[DFT (r2SCAN)] Rb₂Ba₂NpO₆ in #12: mean electron mass = 14.00 electron masses